Calculated properties

Cd2HgZnSe4 in P-4m2, #115 / optB88-vdW / calculated E_LUMO − E_HOMO: 0.043 eV
InGa4As2Sb3 in F222, #22, Zn_{Ga} center (site 2 of 2), 1 in every 12 substituted / TM / calculated E_LUMO − E_HOMO: 0.000 eV
Ge2Si9C in Cm, #8, V_{Si}^{0} center (site 5 of 5), 36-atom supercell / GFN1-xTB (tight binding) / calculated E_LUMO − E_HOMO: 0.000 eV
Ga7AlTeSe7 in P3m1, #156, V_{Ga}^{0} center (site 4 of 7), 48-atom supercell / r²SCAN+D4 / calculated E_LUMO − E_HOMO: 0.000 eV
Mo3Pt2N in P4132 / DFT-LDA / calculated E_LUMO − E_HOMO: 0.000 eV
PtGeTe in P213, #198, V_{Te}^{0} center, 24-atom supercell / r²SCAN / calculated E_LUMO − E_HOMO: 0.183 eV
Y2Sc3In3N8 in P-4m2, C substituting for N (next to 2 In, 2 Sc and 2 Y), 1 in 16 / vdW-DF2 / calculated E_LUMO − E_HOMO: 0.000 eV
Nb2Sn3S6Se4 in P1, #1, Ta_{Sn} center (next to 4 S and 2 Se), 1 in every 6 substituted / HSE06+D3(BJ) / calculated E_LUMO − E_HOMO: 0.000 eV
In3GaSb4 in P-4m2, #115, Mg_{Ga} center, 1 in every 4 substituted / SG4 / calculated E_LUMO − E_HOMO: 0.000 eV
In2Ga2BAs5 in I-4m2, #119, Bi_{As} center (next to 4 Ga), 1 in every 25 substituted / optB88-vdW / calculated E_LUMO − E_HOMO: 0.000 eV
ZrSSe in P3m1, #156, As_{Se} center (site 5 of 5), 1 in every 15 substituted / HSE06+D3(BJ) / calculated E_LUMO − E_HOMO: 0.000 eV
alpha-cristobalite SiO2, Fe_{Si} center, doped with 12.5% iron / HSE / calculated E_LUMO − E_HOMO: 2.345 eV / total spin moment m_s of the cell: 4 μ_B / largest atomic spin magnetic moment: 3.230 μ_B